{"formula": "reaction Si2H6* → SiH3SiH2* + H* on Ni/Si-terminated NiSi(111) precovered with 1.9 acac per nm²", "case": "1.54 nm² cell, acac: acetylacetonate", "xc": "harmonic transition-state theory on RPBE//rev-vdW-DF2", "remark": "getting through the layer probably has a higher barrier; no saddle, as the path falls straight to the products", "log10 of the backward rate constant in s⁻¹ (300 °C, per site at unit coverages)": 1.4, "log10 of the reaction probability per collision from the gas (300 °C, if the layer doesn't block it)": -10.4}
{"formula": "hydrolytic Si–N scission by liquid H2O in a Si(NHSiH3)F2-NHSiH3 cluster representing silicon nitride", "case": "associative pathway in pure water, 3 extra explicit H2O", "xc": "ωB97M-V/SMD//B3LYP-D4", "remark": "this method missed its lab check", "electronic energy of the reactant complex relative to the separated reactants [kJ/mol]": -24.8, "electronic energy of the first transition state relative to the separated reactants (Si-O forms) [kJ/mol]": -19.0, "electronic energy of the first intermediate relative to the separated reactants (adduct) [kJ/mol]": -34.2, "electronic energy of the second transition state relative to the separated reactants (H transfer) [kJ/mol]": -19.3, "electronic energy of the second intermediate relative to the separated reactants (adduct) [kJ/mol]": -32.6, "electronic energy of the third transition state relative to the separated reactants (H transfer) [kJ/mol]": -26.4}
{"formula": "p(2×2) asymmetric-dimer reconstruction of clean Si(100)", "case": "C atom (in CH3Zn; bonded to 3 H and Zn) of reacted ZnMe2 (split into CH3Zn (on Si) and CH3 (on Si)), adsorbed at a surface density of 0.85 × 10¹⁴ per cm²", "xc": "HSE06 ΔSCF on r2SCAN+rVV10 geometries", "remark": "its lab check passed, but had no case like this; other products may be lower", "core-level C 1s binding energy (from the vacuum level of the adsorbate-free surface, calibrated to one measured line) [eV]": 288.51}
{"formula": "low-cristobalite SiO2 (101) facet terminated by single silanols at 4.9/nm²", "case": "Ir atom (in C8H12Ir; bonded to 4 C, and to 2 O of the surface) of the adsorbed product of the step O-H* + Ir(EtCp)(cod) → O-Ir(cod)* + EtCpH (cod = 1,5-cyclooctadiene), adsorbed at a surface density of 0.61 × 10¹⁴ per cm²", "xc": "r2SCAN ΔSCF on r2SCAN+rVV10 geometries", "remark": "not checked against measurements; the product may have lower forms; less sure for a transition metal in a compound", "core-level Ir 4f7/2 binding-energy shift (relative to Ir bonded to 9 C in gaseous Ir(EtCp)(cod)) [eV]": 0.24, "initial-state part of the Ir 4f7/2 shift (relative to Ir bonded to 9 C in gaseous Ir(EtCp)(cod)) [eV]": 0.48, "final-state (screening) part of the Ir 4f7/2 shift (relative to Ir bonded to 9 C in gaseous Ir(EtCp)(cod)) [eV]": -0.24}
{"formula": "gas-phase dissociative electron attachment e⁻ + c-C3H6 → C3H5⁻ (SMILES [CH]1CC1) + H", "case": "parent molecule: cyclopropane", "xc": "ωB97M-V//ωB97X-D3(BJ)", "remark": "not checked against measurements", "thermochemical threshold energy at 0 K [eV]": 4.26}
{"formula": "4H-silicon carbide", "case": "sulfur substituting for carbon (S_{C}), 4H structure, h site of the C sublattice, 1e20 uncharged defects per cm³, mean over all directions", "xc": "HSE06 (partly with r2SCAN force constants) + T-matrix and Boltzmann transport", "remark": "the same calculation in r2SCAN missed its lab check; from a small supercell, whose images affect the defect strongly", "lattice thermal conductivity at 300 K (with only the defect's mass change) [W/(m K)]": 372, "lattice thermal conductivity at 300 K (with only the defect's force-constant change) [W/(m K)]": 290}
{"formula": "InGaZnO4 (amorphous, low density, 4.75 g/cm³)", "case": "In atom (bonded to 6 O; 3.96 Å from the defect) at an O vacancy (charge 0; the missing O was bonded to 1 In, 1 Ga and 2 Zn; nearest metals Zn at 2.1 Å, Ga at 2.2 Å, In at 2.3 Å, Zn at 2.4 Å and Zn at 3.0 Å)", "xc": "r2SCAN", "remark": "such values missed their lab check, which had only other elements; a learned potential made the glass", "quadrupole coupling C_Q of ¹¹⁵In [MHz]": 159, "field-gradient asymmetry η": 0.83}
{"formula": "interstitial fluorine in amorphous indium gallium oxide (In:Ga = 1:2)", "case": "defect charge -1, fluoride anion with Ga–F and In–F bonds of 1.94 and 2.28 Å, respectively", "xc": "r2SCAN", "remark": "a learned potential made the glass", "highest harmonic wavenumber of the defect's atoms, with the host held [cm-1]": 380, "Bader charge of that F [e]": -0.81}
{"formula": "hydroxylated (-111) surface of monoclinic HfO2 with 2.3 terminal and 2.3 bridging OH groups per nm²", "case": "surface O atom (bonded to Hf, and to Ta of the adsorbate; 0.1 Å above the adsorbate-free surface's top heavy atom) beside reacted Ta(NMe2)5 (turned into C10H31N5Ta (with H from the slab, on Hf and O)), adsorbed at a surface density of 0.76 × 10¹⁴ per cm²", "xc": "r2SCAN on r2SCAN+rVV10 geometries", "remark": "other products may be lower", "Bader charge of O (ground state) [e]": -1.22, "Bader charge of O (with the core hole, counting its charge) [e]": -0.75}
{"formula": "decomposition of surface-bound Al(C2H5)Br to surface-bound AlBr and C2H5 on aluminum-terminated Al3Ti(110)", "xc": "r2SCAN+rVV10//rev-vdW-DF2", "remark": "the same calculation in rev-vdW-DF2 missed its lab check; the top lies below the separated reactants or products", "activation barrier from the adsorbed reactant [eV]": 0.42}
{"formula": "gaseous RuClBr", "case": "name: bromochlororuthenium", "xc": "ωB97X-D3(BJ)", "zero-point energy [eV]": 0.049}
{"formula": "Si-terminated HfSi(210) slab with HfBr4 adsorbed (bulk axes b < c < a)", "xc": "detailed balance with unit sticking on rev-vdW-DF2", "remark": "this method missed its lab check on binding energies", "log10 of the desorption rate constant in s⁻¹ (200 °C)": -11.3, "log10 of the desorption rate constant in s⁻¹ (300 °C)": -6.2, "log10 of the desorption rate constant in s⁻¹ (400 °C)": -2.8}
{"formula": "CH2CNH adsorbed on the Cu(111) surface", "xc": "detailed balance with unit sticking on optB88-vdW//rev-vdW-DF2", "remark": "the same calculation in rev-vdW-DF2 missed its lab check on binding energies", "log10 of the desorption rate constant in s⁻¹ (200 °C)": 10.8, "log10 of the desorption rate constant in s⁻¹ (300 °C)": 12.0, "log10 of the desorption rate constant in s⁻¹ (400 °C)": 12.8}
{"formula": "bare Ru(0001) surface", "case": "In atom (in ClIn; bonded to Cl, and to 3 Ru of the surface) of reacted InCl3 (split into ClIn (on Ru) and 2 × Cl (on Ru)), adsorbed at a surface density of 0.99 × 10¹⁴ per cm²", "xc": "r2SCAN ΔSCF on r2SCAN+rVV10 geometries", "remark": "not checked against measurements; other products may be lower", "core-level In 3d5/2 binding-energy shift (relative to In bonded to 3 Cl in gaseous InCl3, after adding the adsorbate-free surface's work function) [eV]": -4.33, "initial-state part of the In 3d5/2 shift (relative to In bonded to 3 Cl in gaseous InCl3, after adding the adsorbate-free surface's work function) [eV]": -1.08, "final-state (screening) part of the In 3d5/2 shift (relative to In bonded to 3 Cl in gaseous InCl3, after adding the adsorbate-free surface's work function) [eV]": -3.25}
{"formula": "amorphous mixed oxide of indium, gallium and zinc in the atomic proportions 4:2:3", "case": "Zn atom (bonded to 4 O; to 5 O without the defect; 2.72 Å from the defect) at an O vacancy (charge +2; the missing O was bonded to 1 In, 1 Ga and 2 Zn; nearest metals Zn at 2.1 Å, In at 2.5 Å, Ga at 2.6 Å, Zn at 2.7 Å and Zn at 3.5 Å)", "xc": "LAK on r2SCAN geometries", "remark": "such values missed their lab check; a learned potential made the glass; includes a lasting rearrangement of the glass", "quadrupole coupling C_Q of ⁶⁷Zn [MHz]": 32.2}
{"formula": "hydroxylated monoclinic ZrO2 (-111) surface with a bridging OH density of 4.5 nm⁻²", "case": "reaction O-H* + HfCp(NMe2)3 → O-Hf(NMe2)3* + CpH (HfCp(NMe2)3 = (cyclopentadienyl)tris(dimethylamido)hafnium), lateral cell area 1.33 nm², under 10 Pa of gas", "xc": "transition-state theory on ωB97M-V//r2SCAN+rVV10", "remark": "r2SCAN+rVV10 missed its lab check on sticking probabilities; a lower, reacted state exists; includes a rearrangement of the surface; other bonds change too; with estimated vibrations", "log10 of the net rate per site in s⁻¹, ignoring competing reactions (150 °C)": 3.5, "log10 of the net rate per site in s⁻¹, ignoring competing reactions (250 °C)": 1.8, "log10 of the net rate per site in s⁻¹, ignoring competing reactions (350 °C)": 0.6, "log10 of the net rate per site in s⁻¹, ignoring competing reactions (450 °C)": -0.3}